Calculated properties

## Ge dangling bond (backed by three Ge) with added F near the interface of GeO2 on Ge(001) (model 2), z = 0.0 Å into Ge, with z = 0 at interface 2
hybrid DFT (HSE06) results
remark: one site in one model
net spin moment (charge state 0): 0.00 μB
length of the F atom's shortest bond, to Ge (charge state 0): 1.735 Å
intrinsic atomic orbital (IAO) charge of the F atom (charge state 0): -0.50 e

## N dangling bond (two Si back-bonds) with S at the N site, near the polar-face Si₃N₄/GaN interface, 5.4 Å into amorphous Si₃N₄ from interface 1 (Ga face, (0001), of GaN)
hybrid DFT (HSE06) results
remark: one site in one model
net spin moment (charge state +1): 1 μB
length of the S atom's shortest bond, to Si (charge state +1): 2.120 Å
intrinsic atomic orbital (IAO) charge of the S atom (charge state +1): -0.29 e
largest Hirshfeld spin of one atom, on S (charge state +1): 0.28 μB